Computed values

HISS + one-dimensional multiphonon theory with HSE06 coupling gives Re on the Hf site (ReHf) in m-hafnium(IV) oxide (M_tot = 1 μ_B at q = -4, M_tot = 0 μ_B at q = -5) (remark: an unsure charge correction; the repulsion is overstated; such values missed their lab check badly, and real capture can be far faster) a direct multiphonon capture cross-section at 300 K (electron capture at charge -4) of 7.7e-22 cm².
HSE06 + one-dimensional multiphonon theory predicts that Si on N's site next to a vacancy of N in β-Si3N4 (P63/m) (on the N site with 3 Si neighbours at a mean 1.73 Å and the N site with 3 Si neighbours at a mean 1.74 Å, net spin 1 μB at charge +1 and 0 μB at charge 0, in a metastable form at charge +1) (remark: such values missed their lab check badly, and real capture can be far faster) has a direct multiphonon capture cross-section at 300 K (hole capture at charge 0) of 9.8e-16 cm², a direct multiphonon capture cross-section at 150 K (hole capture at charge 0) of 1.1e-15 cm², a direct multiphonon capture cross-section at 450 K (hole capture at charge 0) of 1.1e-15 cm², a direct multiphonon capture coefficient at 300 K (hole capture at charge 0) of 1.1e-08 cm³/s and an activation energy of the capture cross-section near 300 K (hole capture at charge 0) of 0.00 eV.
HSE06 + one-dimensional multiphonon theory predicts that Co on the Ga site (CoGa) in indium gallium zinc oxide (P2/m, no. 10) (cation-ordered structure, total magnetic moment 3 μB for q = +1 and 4 μB for q = 0) (remark: the spin is unsure; other routes probably dominate; such values missed their lab check badly, and real capture can be far faster) has a direct multiphonon capture cross-section at 300 K (electron capture at charge +1) of 2.2e-21 cm², a direct multiphonon capture cross-section at 150 K (electron capture at charge +1) of 4.5e-22 cm², a direct multiphonon capture cross-section at 450 K (electron capture at charge +1) of 1.2e-20 cm², a direct multiphonon capture coefficient at 300 K (electron capture at charge +1) of 5e-14 cm³/s and an activation energy of the capture cross-section near 300 K (electron capture at charge +1) of 0.10 eV.
HSE06 + one-dimensional multiphonon theory predicts that the O-H pair (O_i–H_i) in c-elemental silicon (M_tot = 0 μ_B at q = +1, M_tot = 1 μ_B at q = 0) (remark: one charge is never the lowest (negative U); from an extrapolated curve; other routes probably dominate; near or past the s-wave limit, so it only shows fast capture; such values missed their lab check badly, and real capture can be far faster) has a direct multiphonon capture cross-section at 300 K (electron capture at charge +1) of 1.1e-13 cm², a direct multiphonon capture cross-section at 150 K (electron capture at charge +1) of 1.2e-13 cm², a direct multiphonon capture cross-section at 450 K (electron capture at charge +1) of 1.1e-13 cm², a direct multiphonon capture coefficient at 300 K (electron capture at charge +1) of 2.2e-06 cm³/s and an activation energy of the capture cross-section near 300 K (electron capture at charge +1) of 0.00 eV.